Calculated properties

When orthorhombic Pt4GeSi3 (Cmc21) (-1% (001) biaxial strain) is calculated with r2SCAN, the a is 7.205 Å, the unit-cell edge length b is 11.90 Å, the length of lattice vector c is 5.710 Å, the ρ_calc is 12.72 g/cm3, the nearest-neighbor distance averaged over all atoms is 2.429 Å and the distance from platinum to the closest atom in its first coordination shell is 2.415 Å.
We ran PBE on tetragonal CsPbClBr2 (P4/mmm) and found that its a is 6.021 Å, its length of lattice vector c is 5.699 Å, its ρ_calc is 4.303 g/cm3 and its nearest-neighbor distance averaged over all atoms is 3.173 Å.